Formula	Symmetry	Method	Remark	Result	expt.
sinoite (Si2N2O)	-	PBE	-	electron band mass 0.46 m_0	-
Cd4ZnTe5	Imm2, No. 44	HSE06@PBE	-	calculated direct band gap 1.325 eV	Cd0.8Zn0.2Te (alloy, F-43m): optical gap 1.57 eV (300 K, transmission cut-on energy, optical transmission)
KCdBi	P4/nmm, No. 129	LDA	without LO-TO splitting	maximum zone-center phonon frequency (no LO-TO splitting) 140 cm-1	-
AgAuNi2F6	Cmcm, No. 63	PBE+U	-	total magnetic moment per atom 0.00 μ_B/atom	-